Computed values

r2SCAN with HSE06 band edges gives Gd on the Na site in NaTa3O8 (No. 72) (remark: further charges may be stable; 4f levels left out) a trap level Et − Ev (+2/+1) of 4.19 eV, a trap depth Ec − Et (+2/+1) of 0.04 eV, a trap level Et − Ev (+1/0) of 4.22 eV and a trap depth Ec − Et (+1/0) of 0.01 eV.